Simulation summary

r2SCAN+rVV10 on rescaled r2SCAN geometries run on cubic TaC (tantalum(IV) carbide) in Fm-3m, #225, point defect I(i), I pushes one C aside and takes its lattice position, I2 atmosphere at 1 bar, barring compound formation (remark: not checked against measurements; the small cell strains the interstitial, raising its energy) finished: common logarithm of the equilibrium I-to-host atom ratio in solid solution at 100 °C = -195.0, common logarithm of the equilibrium I-to-host atom ratio in solid solution at 400 °C = -110.1, common logarithm of the equilibrium I-to-host atom ratio in solid solution at 800 °C = -70.8